DFT results

1. β-Si3N4, carbon dopant on a nitrogen site, at the N site with 3 Si neighbors (average distance 1.73 Å), spin moment 0 μB in the +1 charge state and 1 μB in the 0 charge state: HSE06 (+/0) CTL above the VBM 1.13 eV, (+/0) CTL below the CBM 4.64 eV
2. one N atom replacing one O atom in amorphous In-Zn oxide (In:Zn atomic ratio 2:1), on O site, pre-defect bond distances to Zn/In/In = 1.90/2.05/2.08 Å: HSE06 (remark: a learned potential made the glass; not checked against measurements, and a related check on crystals missed; one site in one model; includes a lasting rearrangement of the glass) (+/-) CTL above the VBM 1.57 eV
3. ferroelectric NbLiO3, molybdenum dopant on a lithium site: DD-RSH-CAM (remark: less sure for a partly filled d or f shell; a charge may not be stable) (4+/3+) CTL above the VBM 3.37 eV, (4+/3+) CTL below the CBM 2.92 eV, (2+/+) CTL above the VBM 5.02 eV, (2+/+) CTL below the CBM 1.27 eV, (+/0) CTL above the VBM 5.12 eV, (+/0) CTL below the CBM 1.17 eV
4. N occupying the oxygen site in a-In2O3, on a fourfold-coordinated O site with In neighbors at 2.12, 2.15, 2.17 and 2.47 Å in the defect-free host: HSE06 (remark: a learned potential made the glass; not checked against measurements, and a related check on crystals missed; one site in one model; includes a lasting rearrangement of the glass) (+/-) CTL above the VBM 1.91 eV
5. Ti on S's site in free-standing monolayer 2H-MoS2: rev-vdW-DF2 (remark: such values missed their lab check) (+/0) CTL above the VBM 0.16 eV, (+/0) CTL below the CBM 1.57 eV, (+1/0) charge transition level relative to the vacuum level -6.00 eV, (0/-) CTL above the VBM 1.99 eV, (0/-) CTL below the CBM -0.26 eV, (0/-1) charge transition level relative to the vacuum level -4.17 eV
6. 3C-SiC (#216), nitrogen interstitial, ground-state configuration in each charge state: DD-r2SCAN (remark: the spin is unsure; not checked against measurements) (+/0) CTL above the VBM 1.18 eV, shift per unit pressure of the (+1/0) defect level measured from the valence band edge, E_T − E_V 7 meV/GPa, pressure coefficient of E_C − ε(+1/0) -8 meV/GPa
7. cuprite Cu2O, zinc dopant on a copper site, ground-state configuration in each charge state: HSE06 (remark: one charge would lose its carrier to a band; not checked against measurements) (0/-) CTL above the VBM 2.00 eV, shift per unit pressure of the (0/-1) defect level measured from the valence band edge, E_T − E_V 7 meV/GPa, pressure coefficient of E_C − ε(0/-1) 17 meV/GPa
8. diamond (C), silver on a lattice site, ground-state configuration in each charge state: r2SCAN (remark: the spin is unsure) (+/0) CTL above the VBM 1.06 eV, shift per unit pressure of the (+1/0) defect level measured from the valence band edge, E_T − E_V 3 meV/GPa, pressure coefficient of E_C − ε(+1/0) 2 meV/GPa
9. O_S point defect in suspended monolayer 1T-PtS2: dielectric-dependent range-separated hybrid r2SCAN (remark: the defect holds the carrier little better than the perfect sheet does; such values missed their lab check) (0/-) CTL above the VBM 2.98 eV, (0/-) CTL below the CBM 0.18 eV, (0/-1) charge transition level relative to the vacuum level -4.28 eV
10. diamond cubic Si, gallium on a lattice site next to the carbon interstitial, net magnetization 0 μB (q = +1), 1 μB (q = 0), metastable geometry for q = 0: HSE06 (remark: it has rearranged away from the named sites) (+/0) CTL above the VBM 0.90 eV, (+/0) CTL below the CBM 0.24 eV
11. wurtzite AlN (P63mc), C on Al's site: HSE06 (remark: a charge may not be stable; the host's gap may be too narrow; this method missed its lab check) (+/0) CTL above the VBM 3.95 eV, (+/0) CTL below the CBM 1.65 eV, (0/-) CTL above the VBM 4.03 eV, (0/-) CTL below the CBM 1.57 eV
12. Cu_i in amorphous Na2Si2O5, most stable site in each amorphous cell, cell-averaged: r2SCAN (remark: not checked against measurements; a learned potential made the glass) (2+/+) CTL above the VBM 0.93 eV, (+/-) CTL above the VBM 3.42 eV
13. molybdenum interstitial embedded in the layer of an unsupported 2H-MoSe2 monolayer: r2SCAN+rVV10+SOC (remark: the same atoms are lower as another defect; such values missed their lab check) (-/2-) CTL above the VBM 2.07 eV, (-/2-) CTL below the CBM -0.61 eV, (-1/-2) charge transition level relative to the vacuum level -3.41 eV
14. Mo substitution at W paired with a neighbouring H adatom, free-standing 2D 2H-WS2: r2SCAN+rVV10 (remark: such values missed their lab check) (0/-) CTL above the VBM 1.85 eV, (0/-) CTL below the CBM 0.12 eV, (0/-1) charge transition level relative to the vacuum level -4.10 eV
15. zinc blende ZnTe, fluorine interstitial: DD-RSH-CAM (remark: a lower state may be missing; spin-orbit coupling matters here, and is left out; this method missed its lab check) (+/-) CTL above the VBM 0.43 eV, (+/-) CTL below the CBM 2.38 eV
16. C on S's site in free-standing monolayer GaS: HSE06 (remark: such values missed their lab check) (+/0) CTL above the VBM 0.20 eV, (+/0) CTL below the CBM 3.04 eV, (+1/0) charge transition level relative to the vacuum level -6.58 eV, (0/-) CTL above the VBM 1.86 eV, (0/-) CTL below the CBM 1.37 eV, (0/-1) charge transition level relative to the vacuum level -4.91 eV